r2SCAN meta-GGA run on a-In-Zn-O (cation ratio In:Zn = 1:5), O atom (bonded to 4 Zn; 3.23 Å from the defect) at an O vacancy (charge +2; the missing O was bonded to 2 In and 2 Zn; nearest metals In at 2.4 Å, In at 2.5 Å, Zn at 2.6 Å, Zn at 2.6 Å and Zn at 3.4 Å) (remark: such values missed their lab check; a learned potential made the glass) finished: oxygen-17 quadrupolar coupling C_Q = 2.39 MHz, electric field gradient asymmetry parameter = 0.23
rev-vdW-DF2 run on reaction Rh(MeCp)(chd)* → Rh(cyclo[CH2CHCHCHCHCH])(MeCp)* + H* on Rh(111) precovered with 7.6 O per nm², 1.57 nm² cell, chd: 1,3-cyclohexadiene (remark: the layer has a lower arrangement that the search missed; the layer rearranges into a higher form than its reference, and a lower one may exist; the search may have missed a lower arrangement of the layer) finished: C–H distance in the transition state, breaking bond = 1.54 Å, TS imaginary mode frequency with a frozen slab (absolute value) = 606 cm^-1, q_ads(TS), net Bader charge = 0.74 e, ZPE correction to Ea,fwd = -0.14 eV
PBE0-D3(BJ)/SMD//B3LYP-D4 with no outer waters run on the aqueous equilibrium [NbO(OH)3(H2O)2] + C10H16N2O8 ⇌ [NbO(C10H13N2O8)(H2O)] + 4 H2O, ligand, in any protonation state: ethylenediaminetetraacetate (remark: not checked against measurements, and ωB97M-V/SMD's mean absolute error on binding constants is 9.3 log units) finished: log10(Keq) at T = 25 °C = 15.5
transition-state theory on RPBE//r2SCAN+rVV10 run on clean InN(0001) with a 2×2 In-adatom reconstruction, reaction N2H4(g) → N2H3* + H* (dissociative adsorption; N2H3 goes to the In rest atom and H to the In adatom) at an adatom and the nearest rest atom (bare In and bare In), 1.30 nm² surface cell (remark: r2SCAN+rVV10 missed its lab check on barriers; a structure isn't fully relaxed; its electronic state is in doubt; the surface has already gained unpaired spins) finished: log10 of the rate coefficient in s⁻¹ for crossing the barrier out of the adsorbed state at 400 °C = 4.3, log10 of the rate coefficient in s⁻¹ for crossing the barrier out of the adsorbed state at 550 °C = 6.0, log10 of the rate coefficient in s⁻¹ for crossing the barrier out of the adsorbed state at 700 °C = 7.1